First-principles data

formula & symmetry & system & method & calculated band gap [eV] & observed \\
\hline
K2Po & Fm-3m & (111) surface, 19.1 Å film & PBEsol & 1.65 & - \\
NiBiO4 & I41md & (110) surface, 4.7 Å film & HSE06 & 1.84 & - \\
SrW$_{6}$S$_{8}$ & #148 & - & r²SCAN & 0.00 & - \\
K$_{3}$ReH$_{6}$ & #225 & - & optB88-vdW & 0.00 & - \\
Cu$_{4}$ZrS$_{4}$ & #121 & (001) facet, 21.4 Å thick & PBEsol & 1.19 & - \\
aluminum (Al) & #139 & (110) facet, 4.0 Å thick & PBEsol & 0.00 & bulk Al (Fm-3m): band gap 0 eV (a metal, no gap) \\
CoAu2Zn5 & I4/mmm & (100) surface, 3.9 Å film & HSEsol & 0.00 & - \\
Cs2RbMnO4 & Imm2 & (100) surface, 9.4 Å film & r²SCAN & 1.61 & - \\
WRhAl$_{2}$ & #65 & - & MS-PBEl & 0.00 & - \\
VHfNbC$_{3}$ & #156 & - & PBEsol & 0.00 & - \\
RuIrCuAl & P4mm & (110) surface, 4.0 Å film & HSE06 & 0.00 & - \\
NbMo$_{2}$S$_{2}$Se$_{4}$ & #8 & ultrathin sheet, 1-layer slab & LDA & 0.00 & - \\